Simulation summary

Formula  Space group  Method  DOS within ~0.2 eV of E_F [states/eV per atom]  Average band velocity magnitude at E_F [10⁵ m/s]
IrRh3  #221  r2SCAN meta-GGA  1.217  5.292